Calculated properties

ordered Sr2Al0.5Ga1.5O5 in Fmm2, at the lattice parameters of Ca4AlGa3O10 by PBEsol (remark: without LO-TO splitting) => ω_max(Γ) 833 cm^-1
ZrNbV4 in F-43m, uniaxial strain ε = +0.5% along [111] by PET-OMAD-S (machine-learned potential) => lowest Γ-point phonon frequency excluding acoustic modes (imaginary reported as negative) 131.5 cm^-1
Cu2TiP2 in P-3m1 by WC => atomic volume 14.1 Å3/atom
LaCo2SiGe in I4mm by PBEsol => lowest Γ-point phonon frequency excluding acoustic modes (imaginary reported as negative) 144.7 cm^-1
Sr2Ca2SbBiO in I4mm by HSE06 => calculated direct band gap 1.532 eV
ZnZrRuRh in F-43m by PET-OMat-S (machine-learned potential) => VRH shear modulus G 58.93 GPa, Hill-averaged Young's modulus 158.2 GPa, elastic stiffness c11 221.5 GPa, elastic stiffness c12 139.2 GPa, elastic stiffness c44 74.97 GPa, Poisson's ratio νH in the Hill approximation 0.342
ordered W0.5Mo0.5Se1.75S0.25 in P1 by rVV10 => maximum phonon frequency at Γ (simulation cell) 363.8 cm^-1, mixing energy relative to WMoSe4 and WMoS4 in the Cm structure -0.005 meV atom⁻¹
NbPtAl2 in P4/mmm by MN15-L => density of states N(E) averaged over approximately EF ± 0.2 eV 0.411 states/eV per atom, average vF 4.822 10⁵ m/s
RbNa2P in Pmmn by HSE06 => density ρ 2.247 g/cm^3, average nearest-neighbour interatomic distance 3.096 Å, unit-cell parameter a 4.956 Å, b lattice parameter 6.682 Å, c lattice constant 7.249 Å, average Rb-site bond length (16 nearest neighbors) 3.942 Å
Lu2PbI2 in R-3m, -2.25% (0001) biaxial strain, out-of-plane dimension fixed by r2SCAN+D3(BJ) (remark: without LO-TO splitting) => ω_max(Γ) 149 cm^-1
CaLuZn4 in F-43m by r²SCAN => density ρ 7.122 g/cm^3, average nearest-neighbour interatomic distance 2.844 Å, unit-cell parameter a 7.631 Å, average Lu-site bond length (16 nearest neighbors) 3.198 Å
MgAg2SnS4 in P-42m, (001) in-plane biaxial strain of -3% by HSE06 => lowest Γ-point phonon frequency excluding acoustic modes (imaginary reported as negative) 36.53 cm^-1
TaPtS3Se in P3m1 by HSE06+D3(BJ) => density of states N(E) averaged over approximately EF ± 0.2 eV 0.419 states/eV per atom
ordered InAs0.25Sb0.75 in R3m, at the lattice parameters of In4PSb3 by r2SCAN+SOC => density of states N(E) averaged over approximately EF ± 0.2 eV 0.022 states/eV per atom
NbMo2Al9 in Fmmm by r²SCAN (remark: doubtful: the cell and its end members may not have kept one structure) => mixing energy relative to NbAl3 and MoAl3 in the I4/mmm structure -6.497 meV atom⁻¹
B3N2As in I-4m2, uniaxially strained by -3.6% along [001], zero transverse strain by DSH => calculated direct band gap 1.958 eV